Calculated properties

tetragonal tetrafluorogermane (space group #139) by r2SCAN+rVV10 => electron density-of-states effective mass 0.67 m₀, Nc at room temperature 1.4e+19 cm^-3, effective hole mass 2.9 m₀, valence-band density-of-states effective mass 5.4 m₀, effective density of states in the valence band at room temperature 3.2e+20 cm^-3, energy separation ΔE to the next valence band 0.12 eV
KPb2NpCl8 (space group P2/m) by r2SCAN+rVV10 => electron density-of-states effective mass 4.5 m₀, Nc at room temperature 2.4e+20 cm^-3, splitting between the lowest CB and the next like-spin CB 0.01 eV, exchange splitting between the conduction band minima of the two spin channels 0.08 eV, effective hole mass 14 m₀, valence-band density-of-states effective mass 9.8 m₀
trigonal B2CeO6Rb3 (space group #164) by r2SCAN+U => electron density-of-states effective mass 0.44 m₀, Nc at room temperature 7.4e+18 cm^-3, splitting between the lowest CB and the next like-spin CB 0.80 eV, exchange splitting between the conduction band minima of the two spin channels 0.03 eV, valence-band density-of-states effective mass 27 m₀, effective density of states in the valence band at room temperature 3.5e+21 cm^-3
rhombohedral cadmium(II) sulfide (space group #160) by r2SCAN+rVV10 => electron density-of-states effective mass 0.16 m₀, Nc at room temperature 1.6e+18 cm^-3, energy distance from the lowest conduction band to the next 1.08 eV, effective hole mass 1.2 m₀, valence-band density-of-states effective mass 1.9 m₀, effective density of states in the valence band at room temperature 6.7e+19 cm^-3; vs observed: CdS (wurtzite, zincblende): hole mass = 0.8 m_e (300 K)